Q: What does RPBE//rev-vdW-DF2 give for the reaction Ni(tmeda)Cl2* + Al(C2H5)2* → Ni(tmeda)Cl* + Al(C2H5)2Cl* on Al-terminated Ni2Al3(10-11) (tmeda: tetramethylethylenediamine)?
A: The activation energy Ea (reference: reactants adsorbed separately) is 0.88 eV.

Q: What does RPBE//rev-vdW-DF2 give for the reaction HCOOH* → COOH* + H* on Ru(10-15) precovered with 1.2 dmpd per nm² (1.69 nm² cell, dmpd: 2,4-dimethylpentadienyl)?
A: The activation energy (Ea) relative to the adsorbed reactant state is 0.24 eV and the reverse barrier referenced to the products adsorbed separately is 0.83 eV.

Q: What does r²SCAN on HSE06 geometries give for a pair made of Sr substituting for Hf and S substituting for O in baddeleyite-type hafnium oxide (charge +1, spin 1/2, on the O site with 3 Hf at a mean 2.08 Å, about C1 symmetry, nucleus: O with 1 S at 1.66 Å, 2 Hf at 2.19 to 2.25 Å and 1 Sr at 2.46 Å, 1.66 Å from the atom with the most spin) (remark: this charge is never the stable one)?
A: The e²qQ/h for ¹⁷O is -7.94 MHz and the spin density integrated over the atom's Voronoi cell is 0.138 electrons.

Task: estimate the DD-PBE0 on HSE06 geometries result for Pt substituting for Ga in gallium nitride (charge state -1, S = 1, approximately C_3v symmetry).
Answer: integrated spin density summed over all Ga sites 0.10 electrons, integrated spin density summed over all N sites 0.76 electrons and integrated spin density summed over all Pt sites 1.14 electrons

Q: What does DFT-r2SCAN give for a Zn atom (bonded to 4 O; 3.98 Å from the defect) at interstitial H (charge +1; as a hydroxyl; nearest metals Ga at 2.4 Å, Ga at 2.5 Å, Zn at 2.6 Å, Zn at 2.7 Å and Ga at 2.9 Å) in amorphous 1:3:6 indium-gallium-zinc oxide (remark: not checked against measurements; a learned potential made the glass; without the cell's charged background, about 0.2 eV higher per unit of positive charge; with the core hole its sign may differ)?
A: The initial-state Zn 1s core-level binding energy shift relative to the Zn average in the defect-free film is 0.05 eV and the ΔEB(Zn 1s, initial state) with respect to the same site in the defect-free cell is 0.16 eV.

Task: estimate the PW6B95-D3(BJ)//ωB97X-D3(BJ) result for gaseous Co(SiCl3)(CO)3.
Answer: triplet energy relative to the singlet state 20.1 kJ mol⁻¹

Task: estimate the RPBE//r²SCAN+rVV10 result for diamond(100)-(2×1), with one H on each dimer atom, after replacing 15.8 H per nm² by Br (1.01 nm² surface cell) (remark: a rebuilt layer, which a real surface needn't reach; r2SCAN+rVV10 missed its lab check on level shifts).
Answer: vacuum level shift relative to the unmodified surface, referenced to the electrostatic potential deep in the slab 2.02 eV

Q: What does r²SCAN+rVV10 give for the reaction O-Sn(OMe)3* + H2O → O-Sn(OH)(OMe)2* + MeOH (co-reactant's ligand exchange; following O-H* + Sn(OMe)4 → O-Sn(OMe)3* + MeOH; the grafted Sn is bonded to one O and one OH of the surface) on hydroxylated wurtzite ZnO(0001) with 5.6 bridging OH/nm² (1.08 nm² surface cell) (remark: the polar slab has an unscreened field)?
A: The Bader charge of the reacting Sn atom at the transition state is 2.55 e and the Bader charge of the reacting H atom at the transition state is 0.62 e.

Q: What does HISS give for Co substituting for B in boron nitride (No. 216) (net magnetization 1 μB (q = +1), 2 μB (q = 0)) (remark: such values missed their lab check)?
A: The vertical transition energy for radiative electron capture, initial charge state +1 is 4.96 eV, the vertical excitation energy from the defect level to the CBM, initial charge state 0 is 6.07 eV, the vertical emission energy for radiative hole capture at charge state 0 is 0.59 eV and the vertical valence-band-to-defect transition energy, initial charge +1 is 1.69 eV.

Task: estimate the transition-state theory on HSE06-D3(BJ)//r²SCAN+rVV10 result for the etch step (*Ge)SiCl3 + HF(g) + H2O(g) → *GeH + H2O(g) + SiCl3F(g) (HF breaking the last Si-Ge back bond, with H2O as the proton's relay) on Ge(111), with one H on each top Ge atom (1.25 nm² cell) (remark: r2SCAN+rVV10 missed its lab check on barriers).
Answer: log₁₀ of the surface reaction rate constant k (s⁻¹) from the adsorbed state at 25 °C -20.0, log₁₀ of the surface reaction rate constant k (s⁻¹) from the adsorbed state at 250 °C -7.1 and log₁₀ of the surface reaction rate constant k (s⁻¹) from the adsorbed state at 600 °C -0.4

Q: What does r²SCAN with semicore states give for a Ga atom (bonded to 5 O at 1.90 to 2.09 Å) in a-Ga-Zn-O (cation ratio Ga:Zn = 1:1) (no defects, quench #7) (remark: such values missed their lab check; a learned potential made the glass)?
A: The C_Q (e²qQ/h) of ⁷¹Ga is -19.9 MHz.

Q: What does RPBE//r²SCAN+rVV10 give for the reaction O-H* + WCl6 → O-WCl5* + HCl (first ligand exchange) on α-Al2O3(0001) hydroxylated to 15.3 bridging OH/nm² (1.37 nm² supercell) (remark: r2SCAN+rVV10 missed its lab check on barriers; a higher saddle may lie on the way; other bonds change too; the saddle covers only a later part of the step; the saddle covers only part of the step)?
A: The backward activation energy from the adsorbed product complex is 0.71 eV.

Q: What does DFT-r2SCAN give for V_As close to the interface of Al2O3 and As-terminated GaAs(001) (6.5 Å into the GaAs from interface 1, the upper As-terminated (001) face of GaAs against Al2O3, at a site bonded to 4 Ga) (remark: one site in one model; the same calculation in HSE06 missed its lab check)?
A: The effective correlation energy U (negative for negative-U behavior), charge state +2 is -0.37 eV and the effective correlation energy U (negative for negative-U behavior), charge state +1 is 1.02 eV.

Task: estimate the r²SCAN ΔSCF on r²SCAN+rVV10 geometries result for a W atom (in F5W; bonded to 5 F, and to O of the surface) of the adsorbed product of the step O-H* + WF6 → O-WF5* + HF on OH-terminated 4H-SiC(0001) (one OH per surface Si atom) (adsorbate coverage of 1.02 per nm²) (remark: not checked against measurements; an idealized termination; the product may have lower forms; less sure for a transition metal in a compound).
Answer: ΔBE_initial(W 4f7/2) vs. W bonded to 6 F in WF6(g) -1.28 eV

Q: What does PBEsol on rescaled r²SCAN geometries give for a suspended 0.61 nm diameter [0001]-oriented nanowire of vanadium disilicide (No. 180) (wire stoichiometry V5Si10, 15 atoms in the 1D unit cell) (remark: this method missed its lab check on elements' work functions; partly reconstructed from the ideal cut)?
A: The WF is 4.77 eV.

Q: What does RPBE-D3//r²SCAN+rVV10 give for Pt(MeCp)Me3 adsorbed on fluorinated bixbyite In2O3(111), with 3.4 bridging F per nm² (not dissociated, surface concentration 0.56E14 cm-2) (remark: not checked against measurements)?
A: The energy of adsorption, negative when adsorption is favorable is -0.99 eV.

Task: estimate the LAK on r²SCAN geometries result for an In atom (bonded to 5 O and 1 H; to 6 O without the defect; 2.23 Å from the defect) at an O vacancy with one H 2.1 Å away (charge -1; as H on metal; the missing O was bonded to 1 In and 2 Ga; the metals nearest to the vacant site are Ga at 1.6 Å, Ga at 1.6 Å, In at 2.3 Å, Ga at 3.5 Å and Ga at 3.8 Å) in amorphous 2:3:1 indium-gallium-zinc oxide (remark: such values missed their lab check, which had only other elements; a learned potential made the glass; metals trap two of the electrons, and in HSE06 such forms are almost never as stable as charge +1).
Answer: nuclear quadrupole interaction constant C_Q(¹¹⁵In) 151 MHz

Q: What does LAK on r²SCAN geometries give for an In atom (bonded to 5 O; 3.19 Å from the defect) at interstitial H (charge +1; as a hydroxyl; nearest metals Zn at 2.4 Å, Zn at 2.6 Å, Zn at 2.6 Å, Zn at 2.8 Å and Zn at 2.9 Å) in a-In-Zn-O (cation ratio In:Zn = 1:5) (remark: such values missed their lab check, which had only other elements; a learned potential made the glass; includes a lasting rearrangement of the glass)?
A: The nuclear quadrupole interaction constant C_Q(¹¹⁵In) is -163 MHz.

Q: What does r²SCAN-D4//ωB97X-D3(BJ) give for the gas-phase ion-pair formation e⁻ + W(NMe2) → W⁻ + NMe2⁺ (rearranged) + e⁻ (remark: not checked against measurements)?
A: The minimum energy thermochemically required for the reaction at 0 K is 8.31 eV.

Task: estimate the CCSD(T)//ωB97X-D3(BJ) result for the gas-phase oxidative addition RhH(CO)3 + Si2H6 → RhH(SiH3)2(CO)3 (remark: the same calculation in ωB97M-V missed its lab check on activation energies; its basis overbinds saddles with such heavy atoms, so the barrier is probably too low).
Answer: singlet TS enthalpy relative to isolated reactants (T = 298 K) 20.2 kJ mol⁻¹

Q: What does r²SCAN+rVV10 give for C substituting for Cd in cadmium telluride?
A: The net atomic charge of C from Bader analysis, defect charge state +2 is -0.79 e, the net atomic charge of C from Bader analysis, defect charge state +1 is -0.62 e and the net atomic charge of C from Bader analysis, defect charge state 0 is -0.47 e.

Task: estimate the DFT-PBEsol result for Au interface diffusion at the Rh(111) ∥ α-quartz SiO2(0001) CSL interface (O-terminated) (surface cell ratio 13:4, misorientation 13.9°, ε1 = -1.5% and ε2 = -1.5% in SiO2) (remark: the same calculation in r2SCAN missed its lab check; an idealized interface).
Answer: activation energy Q for diffusion parallel to [-101], incl. any defect formation 3.01 eV, activation energy Q for diffusion parallel to [1-21], incl. any defect formation 3.01 eV, activation energy in the easiest direction minus the bulk value -0.80 eV and segregation-corrected activation energy difference, Qgb + E_seg − Q_bulk (easiest direction) -1.66 eV

Task: estimate the HISS + transition-state theory with a kT/h prefactor result for an O vacancy near the interface of an amorphous Al2O3 layer on a WSe2 monolayer (1.7 Å into the amorphous Al2O3 from interface 1, total charge +2, reaction: H in the O vacancy + H on a nearby anion → the vacancy + H2) (remark: one path at one site in one model; may include a change elsewhere in the stack; a higher saddle may be missing; more than one step, with one saddle converged; the reactants have a lower arrangement; not checked against measurements).
Answer: log10(k_forward [s⁻¹]), ZPE included, at 125 °C -1.5 and log10(k_forward [s⁻¹]), ZPE included, at 400 °C 4.6

Q: What does LAK on r²SCAN geometries give for an O atom (bonded to 2 In and 2 Zn at 2.00 to 2.26 Å) in amorphous In-Ga-Zn oxide (In:Ga:Zn = 1:2:1) (defect-free, quenched sample 7) (remark: such values missed their lab check; a learned potential made the glass)?
A: The C_Q(¹⁷O) is -2.38 MHz.